| crystal | symmetry | system | functional | remark | result |
|---|---|---|---|---|---|
| polar orthorhombic (Pca21) Hf0.5Zr0.5O2 with Se on 3.12% of the anion sites | - | stress-free, one quasi-random Hf16Zr16O62Se2 cell, uniform polarization reversal with oxygen crossing the cation planes, through Pbcm | HSE06 on r²SCAN+rVV10 geometries | - | theoretical bandgap energy (at the transition state) 3.26 eV |
| Ta(NtBu)(NEt2)3 adsorbed on bare GaN(10-10) | - | coverage 0.55 per nm², intact | rev-vdW-DF2//r²SCAN+rVV10 | not checked against measurements; partly dissociated, with a bond stretched by over 18% | adsorption energy (negative if bound) -3.02 eV |
| reconstructed (001) facet of bare monoclinic HfO2 | - | recoil ejection of Hf from the surface, Hf bound to the surface by 5 Hf-O bonds and 0.92 Å lower than the top atom of the slab, kicked 50° off the outward normal along a random unobstructed azimuth, 1.06 nm² lateral cell, 0 K | RPBE on r²SCAN geometries | not checked against measurements | single-point removal energy of neutral Hf with no geometry optimization 21.19 eV |
| tetragonal TiSrO3 | I4/mcm, tetragonal | Tc_Ti, charge +2, spin 1/2, about C1 symmetry, nucleus: O with 1 Tc at 1.97 Å, 1 Ti at 1.98 Å and 2 Sr at 2.71 to 2.75 Å, 1.97 Å from the atom with the most spin | HSE06 | some of the distortion may be the host's own | isotropic ¹⁷O HFCC -2.73 MHz; ¹⁷O dipolar hyperfine coupling T (A∥ = a_iso + 2T) -9.23 MHz; ¹⁷O NQCC -3.10 MHz; asymmetry parameter of the electric-field-gradient (EFG) tensor 0.28; N↑ − N↓ in the atom's Voronoi cell 0.059 electrons; net s-electron spin within the atom's projector augmented-wave sphere 0.001 electrons |
| monoclinic ZrO2 | - | (V_O + Si_Zr) complex, charge -1, spin 1/2, on the O site with 3 Zr at a mean 2.09 Å, about C1 symmetry, nucleus: Si with 2 O at 1.69 to 1.72 Å and 1 Zr at 2.77 Å, part of the defect and with the most spin | PBEsol on HSE06 geometries | - | N↑ − N↓ in the atom's Voronoi cell 0.445 electrons |
| Mo-for-Al substitution at the Σ3 (112)[1-10] STGB of L1₂-ordered Al3Sc | - | 0.61 at/nm² of solute | GGA-PBEsol | not checked against measurements | ΔE_seg, most stable site, referenced to the like site in bulk Al3Sc (negative for binding) -0.62 eV |
| Si–N bond cleavage in Si(OH)3-N(CH3)SiH3 (a cluster model of SiCN) by F⁻ in aqueous solution | - | 1 M etchant, 3 more waters treated explicitly, associative channel | ωB97M-V/C-PCM//B3LYP-D4 | this method missed its lab check | G(reactant complex) − G(separated reactants) at 25 °C 6.5 kJ/mol; free energy of the Si–F bond-forming transition state TS1 relative to the isolated reactants at 25 °C 41.0 kJ/mol; ΔG for forming the first intermediate, an adduct, from the separate reactants at 25 °C 27.7 kJ/mol; relative Gibbs energy of TS2 (hydrogen transfer, 25 °C, separated reactants as zero) 56.6 kJ/mol; ΔG(IM2) relative to isolated reactants (adduct, T = 25 °C) 46.6 kJ/mol; Gibbs free energy of TS3 (H transfer) relative to the separated reactants at 25 °C 52.4 kJ/mol |
| an O vacancy with added H and OH near the interface of SiO2 on Si(001) (model 3) | - | 1.8 Å into the amorphous SiO2 from interface 1 | r²SCAN | one site in one model; a lower structure may be missing; its depth differs with its charge; not checked against measurements | ΔE_rxn for passivation against H2 and O2 molecules at a mid-gap E_F of Si (negative exothermic) -4.28 eV; passivation reaction energy (negative if exothermic) from H2O (Fermi level at mid-gap of Si) -1.79 eV |
| amorphous phase of In-Ga-Zn-O with 2:3:1 cation stoichiometry | - | O atom (bonded to 1 In and 2 Ga at 1.82 to 2.12 Å), pristine structure from quench run 5 | r²SCAN | such values missed their lab check; a learned potential made the glass | electric quadrupole coupling constant C_Q of the O-17 nucleus 5.27 MHz; EFG tensor asymmetry 0.38 |
| P_C–H complex near the interface between SiO2 and the polar faces of 4H-SiC | - | at a depth of 3.8 Å in 4H-SiC, measured from interface 1 between its Si face (0001) and SiO2 | r²SCAN | one site in one model; the passivant doesn't stay bonded at the defect; not checked against measurements | E_bind of H (isolated-atom reference, positive = stable against loss of the atom), same charge 0 with and without the atom 1.82 eV; hydrogen binding energy referenced to the isolated atom (ε_F = E_VBM of 4H-SiC, positive if favorable) 1.11 eV; binding energy relative to an isolated H atom with the Fermi level at midgap of 4H-SiC (positive = bound) 0.47 eV; binding energy with respect to free atomic hydrogen for a Fermi level at the 4H-SiC conduction-band edge (positive means favourable) 1.77 eV |
| initially bare Au(100), after adsorbing 0.7 F per nm² | - | reaction F(g) → F(surface), 1.34 nm² cell | rev-vdW-DF2//r²SCAN+rVV10 | r2SCAN+rVV10 missed its lab check | average reaction energy from zero to this coverage -3.15 eV |
| adsorbed H2O2 on Rh(111) with preadsorbed CO at 9.9 per nm² | - | slab area 1.01 × 10⁻¹⁴ cm² per cell | rev-vdW-DF2 | this method missed its lab check on clean surfaces | adsorption energy E_ads (negative = bound) -0.69 eV |
| Si-I | - | (In_Si + Au_Si) complex, charge 0, spin 1, about C3v symmetry, nucleus: Au with 3 Si at 2.40 to 2.41 Å and 1 In at 2.75 Å, part of the defect and with the most spin | r²SCAN on HSE06 geometries | transition-metal guests' couplings missed their lab check; the ground state is unsure; the orbital term is left out, and may be large | isotropic hyperfine parameter a for ¹⁹⁷Au -44.2 MHz; ¹⁹⁷Au anisotropic hyperfine coupling b (A_∥ = a + 2b) -9.54 MHz |
| reaction Ti(N(CH3)2)2Cl2* → Ti(N(CH3)2)2Cl* + Cl* on Si/Ti-terminated C54-TiSi2(131) (axes a < b < c) | - | - | harmonic transition-state theory on optB88-vdW//rev-vdW-DF2 | the same calculation in rev-vdW-DF2 missed its lab check on barriers; the saddle has no imaginary mode on a rigid slab; it probably has a faster way to split | log10(k_1/s⁻¹), forward step, T = 200 °C 8.2; log10(k_1/s⁻¹), forward step, T = 300 °C 9.1; log10(k_1/s⁻¹), forward step, T = 400 °C 9.7; base-10 logarithm of the per-site reverse rate constant in s⁻¹ at 300 °C and unit coverages -1.1; log10 of the reactive sticking coefficient at 300 °C 0.0 |
| aqueous cleavage of the Si-O bond of Si(OH)3-OH by water (helped by F⁻) | - | 1 M etchant, 3 more waters treated explicitly, associative channel | DLPNO-CCSD(T)/CBS//B3LYP-D4 plus ωB97M-V/SMD solvation | this method missed its lab check | effective activation Gibbs energy at 25 °C (maximum rise above the lowest preceding minimum, reactants included) 90.8 kJ/mol; decadic logarithm of the Eyring–Polanyi rate per bond in s⁻¹ at 25 °C with etchant at 1 mol dm⁻³ -3.1 |
| low quartz (SiO2) | - | (V_Si + S_O) complex, charge +1, spin 1/2, about C1 symmetry, nucleus: Si with 4 O at 1.59 to 1.64 Å, 2.99 Å from the atom with the most spin | HSE06 | this charge is never the stable one; the isotropic part lacks core polarization | smallest-magnitude principal value of the ²⁹Si hyperfine tensor 11.8 MHz; ²⁹Si hyperfine parameter A_2 (principal values ordered by magnitude) 15.4 MHz; largest-magnitude principal component of A(²⁹Si) 17.4 MHz |